Calculated properties

Q: What does r2SCAN give for monoclinic Mo6TaTi2(001) (C2/m) (slab thickness = 8.2 Å)?
A: The surface energy is 2.96 J/m2.

Task: estimate the HSE06 result for a neutral vacant nitrogen site (Va_N) (next to 4 Al) in monoclinic Al5As3InN3 (Cm) (periodic cell with 36 atoms).
Answer: computed widest gap near the Fermi level 0.383 eV and computed gap between filled and empty levels 0.000 eV